Simulation summary

PET-OMAD-S (machine-learned potential) predicts that Zr₂HfGeO₈ (I4̄, no. 82) (superlattice with a 1 + 1 repeat) has a volume per atom of 10.8 Å3/atom.